Simulation summary

We ran HSE06 on a normal Si-Si bond close to the Si(001)/SiO2 interface in model 3 (1.6 Å into the Si from interface 1, total charge 0, reaction: Si-Si + H2 → Si-H + H-Si) (remark: one path at one site in one model; not checked against measurements) and found that its energy of the transition state relative to the final state is 1.69 eV.
When the reaction H* + H* → H2(g) (recombinative desorption) at two neighbouring atoms of a step's edge (C-H and C-H) on H-covered 4H-SiC(0001) with bilayer steps (2.62 nm² cell) is calculated with ωB97M-V//r2SCAN+rVV10 (remark: r2SCAN+rVV10 missed its lab check on barriers; a higher saddle may lie on the way; a spin crossing wasn't calculated; its electronic state is in doubt; the saddle covers only part of the step), the Ea,rev (from adsorbed products) is 0.53 eV.
When oxygen vacancy near the a-HfO2/a-InGa3Zn2O8 interface (2.0 Å into the amorphous HfO2 from interface 2, total charge +2, reaction: H in the O vacancy + H on a nearby anion → the vacancy + H2) is calculated with r2SCAN (remark: one path at one site in one model; not checked against measurements), the energy of the transition state relative to the final state is 0.10 eV.
When the etch step (*N)2Si(OH)2 + H2O(g) → (*N)Si(OH)3 + *NH (H2O breaking the Si-N back bond; once the site has reacted with 1 H2O; the site also has a dative bond to *NH2) on β-Si3N4(0001) terminated with 6.0 NH2/nm² and 6.0 NH/nm² (periodic surface cell, 1.50 nm² in area) is calculated with rev-vdW-DF2//r2SCAN+rVV10 (remark: r2SCAN+rVV10 missed its lab check on barriers; a higher saddle may lie on the way; a lower path may exist; other bonds change too), the activation barrier in the reverse direction is 1.89 eV.
When an N vacancy near the interface of Si3N4 on the polar faces of GaN (0.8 Å into the GaN from interface 2, the N face, (000-1), of GaN against Si3N4, total charge +1, reaction: the N vacancy + H2 → 2 H on its cations) is calculated with r2SCAN (remark: one path at one site in one model; the H2 is bound to the site; not checked against measurements), the energy of the transition state relative to the final state is 1.34 eV.
We ran r2SCAN+rVV10 on the reaction O-H* + InMe3 → O-InMe2* + CH4 (first ligand exchange) on hydroxylated anatase TiO2(001) surface with a terminal OH density of 4.7 nm⁻² (slab model with a 1.28 nm² lateral cell) (remark: this method missed its lab check on barriers; other bonds change too) and found that its Ea,rev (from adsorbed products) is 1.48 eV.
When the reaction O-SiH(NMe2)2* → O-SiH(NMeCH2)* + HNMe2 (hydrogen transfer between ligands; following O-H* + SiH(NMe2)3 → O-SiH(NMe2)2* + HNMe2; the grafted Si is bonded to one O of the surface) on α-cristobalite SiO2(101) with 4.9 single silanols per nm² (1.63 nm² cell) is calculated with r2SCAN+rVV10 (remark: not checked against measurements; a lower path may exist; other bonds change too), the Ea,rev (from adsorbed products) is 1.17 eV.
When the etch step *CoBr + *Br → CoBr2(g) (the Co is an adatom, and takes Br from the terrace) on (0001) surface of cobalt carrying 4.8 Br per nm² on the terrace (periodic surface cell, 0.84 nm² in area) is calculated with RPBE//r2SCAN+rVV10 (remark: not checked against measurements; the product is barely a minimum), the reverse activation barrier relative to the adsorbed products is -0.01 eV.